Simulation summary

Within TASK, Ca2ZnN2 (calcium zinc nitride) in I4/mmm is found to have an excess of the minimum direct energy gap over E_g (DFT, TASK functional) of 0.48 eV.

intermetallic LaAuBi2 in P4/nmm was studied in rev-vdW-DF2, where its total magnetic moment per atom equals 0.00 μB per atom.

Within r²SCAN, lanthanum tetraphosphate in C2221 is found to have a total magnetic moment per atom of 0.00 μB per atom.

Within G0W0 from r²SCAN, BaMg2P2 (barium magnesium phosphide) in P-3m1 (atoms: as cut) is found to have a quasi-particle gap from single-shot GW of 2.15 eV.

Within r²SCAN, the (11-20) surface of Ta2Cr3Si in P63/mmc (no spin) is found to have an electron work function of 3.95 eV.

Within r²SCAN, gadolinium pyrosilicate(001) surface in P21/c is found to have a specific surface energy of 0.87 J m-2.

Measurements on Ba2YFe3O8 (P4/mmm) find an ordered moment of 3.8 μB (for Fe, 10 K, neutron diffraction). Within r²SCAN, Ba2YFe3O8 (barium yttrium iron oxide) in P4/mmm is found to have a largest local moment of 3.71 μ_B, a spontaneous magnetization of 0.00 T and an E(lowest non-FM order) − E(FM) of -308 meV per magnetic atom.

The (201) surface of TlCuTe in P4/nmm was studied in r²SCAN+rVV10 (remark: perhaps lowered by a distortion), where its specific surface energy equals 0.25 J m-2.

Co5Al4Ge (cobalt aluminum germanide) in P4/mmm was studied in r²SCAN (remark: the magnetic order is undecided), where its largest local moment equals 0.82 μ_B, its spontaneous magnetization equals 0.00 T and its magnitude of the spin polarization at the Fermi level equals 0.00 %.

BiMg2O4 in C2/m was studied in HSE06, where its calculated band gap equals 0.53 eV.

Within r²SCAN+rVV10, BaPd2Ga in Pmmn is found to have a ΔE_f of -0.72 eV/atom.

AsGe4P15Si4Zn8(2-10) surface in P1 was studied in r²SCAN, where its specific surface energy equals 0.92 J m-2.